Calculated properties

Calculations on the (4 4 -1) surface of NiAl (Pm-3m) (unreconstructed stepped surface with (110) terraces, edge termination favoured by PBEsol at midpoint chemical potentials, minimum coordination number 7 (on Al), Al-enriched by 0.5 atoms per period vs. bulk and terraces) with LDA on rescaled PBEsol geometries (remark: not checked against measurements) yield a work function Φ of 4.80 eV.

With rev-vdW-DF2, we obtain for the TiSi2(111) surface (Fddd) (outer planes as cut: Si/Si/Si/Si at depths of 0.0/0.9/1.2/2.2 Å, axes: 4.8 × 8.3 × 8.5 Å) (remark: not checked against measurements) a work function Φ of 4.66 eV. Experiment gives TiSi2 (Fddd) a work function of 3.95 eV.

Calculations on the (111) surface of NiSi (Pnma) (outer planes as cut: Si/Ni/Ni/Si at depths of 0.0/0.7/1.0/1.7 Å, axes: 5.2 × 3.4 × 5.6 Å) with RPBE//rev-vdW-DF2 (remark: not checked against measurements; the surface reconstructs far from this termination) yield a work function Φ of 4.66 eV. Measurements on NiSi (Pnma) find a work function of 4.82 eV.

Calculations on the (111) surface of RhSi (Pnma) (outer planes as cut: Rh/Rh/Si/Rh at depths of 0.0/0.2/1.1/1.2 Å, axes: 5.6 × 3.1 × 6.4 Å) with r2SCAN+rVV10//rev-vdW-DF2 (remark: not checked against measurements) yield a work function Φ of 4.50 eV.